Calculated properties

## trigonal hafnium molybdate (HfMo2O8) (P-3m1), n-type conduction
HSE06 with spin–orbit coupling results
S at carrier concentration 1e+18 cm⁻³ and T = 300 K: -542 μV/K
S at carrier concentration 1e+19 cm⁻³ and T = 300 K: -347 μV/K
S at carrier concentration 1e+20 cm⁻³ and T = 300 K: -172 μV/K
S at carrier concentration 1e+21 cm⁻³ and T = 300 K: -65 μV/K

## scheelite-type yttrium orthovanadate (I41/a)
r2SCAN results
frequency of the most intense IR-active phonon: 749 1/cm
intensity of the strongest IR band: 3279 km/mol
total IR intensity: 6437 km/mol
max. polar LO freq.: 920 1/cm